DFT results

| Crystal | Space group | Method | Result | experimental value |
|---|---|---|---|---|
| orthorhombic Zr3NiPt2Ga2Al | Amm2 | DFT-r2SCAN | volume 17.0 Å³ per atom | - |
| SrAlOsO6 | P312 | r2SCAN shifted to the HSE06 gap | calculated onset above band gap 0.07 eV; onset of direct absorption at 10 per μm 1.75 eV; direct absorption at 589 nm 8.6 per μm; efficiency of an ideal solar cell 0.5 μm thick by direct absorption 24.8 % | - |
| tetragonal Y2MgSe3 | I4/mmm | DFT-r2SCAN | colour CIELAB (L*) 68; colour CIELAB (a*) 0.00; colour CIELAB (b*) 39; colour CIELAB (C*) 39 | - |
| monoclinic Sr2CdO2Br2 | C2/m | DFT-r2SCAN | field gradient Vzz (O) 7.92 ×10²¹ V/m²; field gradient's asymmetry (O) 0.01; quadrupole coupling size (O) 4.90 MHz; highest NQR line (O) 1.47 MHz; field gradient Vzz (Br) -3.28 ×10²¹ V/m²; field gradient's asymmetry (Br) 0.74 | - |
| triclinic C14H16N2O8Zn | P-1 | r2SCAN+rVV10 | mean Bader basin volume (N) 9.7 Å³; mean Bader basin volume (H) 4.3 Å³; mean Bader basin volume (Zn) 8.8 Å³; mean Bader basin volume (C) 8.9 Å³; mean Bader basin volume (O) 16.0 Å³ | - |
| tetragonal ordered Ta0.25Nb0.75Mn | P4/mmm | DFT-r2SCAN | mean Bader basin volume (Ta) 14.6 Å³; mean Bader basin volume (Nb) 14.2 Å³; mean Bader basin volume (Mn) 14.1 Å³ | - |
| tetragonal RbNa2Np2O7 | I4/mmm | DFT-r2SCAN | net spin moment (with spin-orbit coupling) 0.85 μB per formula unit | - |
| HgCrSbCl6 | P312 | r2SCAN+U+rVV10 | nearest neighbours (Cr–Cl) 2.37 Å; nearest neighbours (Sb–Cl) 2.66 Å; nearest neighbours (Hg–Cl) 3.55 Å | - |
| LaYNi2B2N2 | P4mm | DFT-r2SCAN | elastic constant (C11) 258 GPa; elastic constant (C12) 142 GPa; elastic constant (C13) 119 GPa; elastic constant (C33) 277 GPa; elastic constant (C44) 89.1 GPa; elastic constant (C66) 129 GPa | - |
| hexagonal ordered CaGa0.2Al0.8Si | P-6m2 | DFT-r2SCAN | mean Bader charge (Ca) 1.36 e; mean Bader charge (Ga) -0.46 e; mean Bader charge (Al) 1.20 e; mean Bader charge (Si) -2.23 e | - |
| Ca3Mg2Ag4 | C2/m | DFT-r2SCAN | nearest neighbours (Mg–Ag) 2.76 Å; nearest neighbours (Ca–Ag) 3.08 Å | - |
| orthorhombic TaMnIrPt | Pmmm | DFT-r2SCAN | volume 14.9 Å³ per atom | - |
| monoclinic Rb3Y2ScS6 | C2/m | DFT-HSE06 | calculated band gap 3.09 eV | - |
| BaLa2CuO5 | I4/mcm | DFT-r2SCAN | magnetic moment 0.00 μB per atom | BaLa2CuO5 (La 422-phase, tetragonal P4/mbm): saturation moment per atom 0.95 μB (per Cu atom) |
| trigonal CuZnSe2 | P3m1 | DFT-r2SCAN | states at the Fermi level 0.46 per eV per atom | - |
| rhombohedral Sc8Si3AsTe4 | R-3m | DFT-r2SCAN | colour CIELAB (L*) 69; colour CIELAB (a*) 6; colour CIELAB (b*) 1; colour CIELAB (C*) 6 | - |